* InAlO3 (R32), +1% biaxial strain in the (10-10) plane: PET-MAD-S 1.6 (machine-learned potential) V/N 11 Å³/atom
* trigonal ordered In₀.₅Ga₀.₅N (No. 156), +2.4% [0001] uniaxial strain: AM05 strain-induced change in total energy 6.160 meV per atom, σ (uniaxial, tension positive) 6.240 GPa
* monoclinic Ta₃W₂Ru₅ (No. 10), (001) in-plane biaxial strain of +2%, no out-of-plane cell relaxation: GGA-PBEsol DOS within ~0.2 eV of EF 0.627 states/eV per atom
* HfTaN2 (P-6m2), at 8 GPa: SevenNet-0 (machine-learned potential) frequency of the lowest Γ-point optical mode (negative values denote imaginary frequencies) 105.7 cm-1